| Crystal | Symmetry | Case | Method | Remark | Result |
|---|---|---|---|---|---|
| HfGe2SiO8 | C2/m | Va_{Ge}^0, 24-atom cell, chemical potentials of the pure elements | PBEsol | - | energy of formation 10.97 eV |
| BaNiO3 | P63mc | - | DSH | - | computed largest gap near EF 4.259 eV; computed highest occupied to lowest unoccupied eigenvalue gap 4.259 eV |
| La3Ni4Si2 | C2/m | - | r2SCAN | - | volume per atom 19.6 Å^3/atom |
| TaPt | Pmma | Zn substituting for Pt, 1 in 16 | r2SCAN | - | average DOS within approximately ±0.4 eV of the Fermi level 0.703 states/eV per atom |
| Mg2Ru2P | C2/m | O_{i}^0, simulation box of 30 atoms | HSE12s | - | average DOS within approximately ±0.4 eV of the Fermi level 0.298 states/eV per atom |
| NaPb2O6I | P21/c | Cl substituting for O (site 1 of 3), 1 in 24 | HSE06 | doubtful: a label or description may not fit the structure that was computed | average distance from the dopant atom to the nearest neighboring atom 2.471 angstrom |
| CsC2N5 (001) surface | C2/c | 6.0 Å thin film | LDA | - | ionization energy 6.58 eV |
| ordered Sr0.5Ca0.5ZnSn | P3m1 | - | PBEsol | - | average DOS within approximately ±0.4 eV of the Fermi level 0.168 states/eV per atom |
| BeZn2S3 (010) surface | Imm2 | 16.5 Å thin film | PBEsol | - | ionization energy 6.00 eV |
| Zr3GeO8 | I-42m | Li_{Zr} (8-fold site), 1 in every 6 substituted | PBEsol | - | total spin moment ms of the cell 3 μ_B; largest single-site spin moment (m_max) 0.382 μ_B |
| La2In2Zn2TeSe5 | Pm | - | r2SCAN | - | B0 20 GPa |
| Hf3Ti2S10 | C2/m | sheet, 2 layers | HSE06+D3(BJ) | - | computed band-gap energy 1.32 eV |
| ZrAgAl | Cmcm | (100) surface, 9.3 Å film | r2SCAN+SOC | - | average DOS within approximately ±0.2 eV of the Fermi level 0.506 states/eV per atom |
| Y2Se3 (001) surface | Fddd | 6.0 Å thin film | PBEsol | - | surface energy per unit area 0.57 J/m2 |
| CuNb2Se6 | - | S substituting for Se (site 2 of 3) in a sheet, 1 in 18 | r2SCAN+rVV10 | doubtful: it includes the strain energy of another functional's geometry | ΔE_sub -0.37 eV |
| FeSi | Pm-3m | Ga_{Si}, 1 in every 16 substituted | LDA | doubtful: it includes the strain energy of another functional's geometry | ΔE_sub 0.62 eV |